PBEsol ΔSCF on r2SCAN+rVV10 geometries gives a W atom (in F4W; bonded to 4 F, and to 2 O of the surface) of the adsorbed product of the step WF5* → WF4* + F* (earlier: WF6 dissociates at its bond to F) on bare monoclinic HfO2(-111) (coverage 0.76 per nm²) (remark: not checked against measurements; the product may have lower forms; less sure, as electrons probably drifted into a level that the hole pulls down; less sure for a transition metal in a compound) a core-level W 4f7/2 binding-energy shift (relative to W bonded to 6 F in gaseous WF6) of -4.00 eV.
HSE06 ΔSCF on r2SCAN+rVV10 geometries gives a W atom (in F5W; bonded to 5 F, and to O of the surface) of the adsorbed product of the step O-H* + WF6 → O-WF5* + HF on OH/H-terminated Si0.5Ge0.5(100) (OH on Si and H on Ge of each dimer, alternating sides along the row) (adsorbed at an areal density of 0.82/nm²) (remark: not checked against measurements; one random arrangement of the alloy; the product may have lower forms; less sure, as electrons probably drifted into a level that the hole pulls down; less sure for a transition metal in a compound) a core-level W 4f7/2 binding-energy shift (relative to W bonded to 6 F in gaseous WF6) of -5.57 eV.